Calculated properties

1. SiO<sub>2</sub>(101) (α-cristobalite, 4.9 single silanols/nm²), band of the bend of OH bonded to Si (the lower in wavenumber of 2 such; 3 modes per cell) at the reacting site after the step O-H* + SiPh(OMe)3 → O-SiPh(OMe)2* + MeOH, supercell cross-section 1.6 nm²: r2SCAN+rVV10 (remark: such values missed their lab check in r2SCAN+rVV10; the product may have lower forms) harmonic frequency ω of the band's lowest-frequency mode 894 cm^-1, harmonic wave number of the uppermost mode in the band 931 cm^-1, harmonic vibrational frequency for an electric field normal to the surface 928 cm^-1, ν̃_harm for in-plane polarised light 904 cm^-1
2. CH<sub>2</sub>CHCHC* → CHCHCHC* + H* on Al/Ir-terminated IrAl(110): optB88-vdW//rev-vdW-DF2 (remark: the same calculation in rev-vdW-DF2 missed its lab check) E<sub>TS</sub> − E<sub>IS</sub>, with the adsorbed reactant as initial state 0.71 eV
3. gas-phase reaction BH2(NH2) → BH(NH2) + H: a collision-limit estimate on PBE0-D3(BJ) (remark: not checked against measurements) common logarithm of an upper bound on the high-pressure-limit rate constant in s⁻¹ at 200 °C -30.0, common logarithm of an upper bound on the high-pressure-limit rate constant in s⁻¹ at 300 °C -21.7, common logarithm of an upper bound on the high-pressure-limit rate constant in s⁻¹ at 400 °C -15.9
4. B at the Σ7 (321) symmetric tilt boundary with a [-111] tilt axis in bcc molybdenum, interstitial dopant, areal concentration 2.69×10¹⁸ m⁻²: LAK + Landauer transport (remark: the same calculation in r2SCAN missed its lab check on pure metals' clean boundaries; the solute changed the boundary's structure; may not be converged) solute-induced increase in specific grain boundary resistance 0.098 fΩ m², ASR (area-specific resistance) 0.899 fΩ m², R̄ 50.7 %, Landauer conductance per unit cross-sectional area 0.5643 ×10¹⁵ S/m²